When B segregated to the Σ3(110) twist grain boundary of bcc W (most stable interstitial site, solute coverage of 1 atom per 0.85 nm²) is calculated with r2SCAN (remark: this method missed its lab check), the energy change on moving the solute from an interstitial site in bulk W to the segregation site is -1.66 eV.